formula; theory; remark; 0 K bond dissociation energy [eV]
dissociation of SiHBr2I into SiHBrI and Br in the gas phase; ωB97M-V//ωB97X-D3(BJ); not checked against measurements; 3.80
gas-phase dissociation InH(NEtMe) → InH + NEtMe; CCSD(T)//ωB97X-D3(BJ); not checked against measurements; 1.11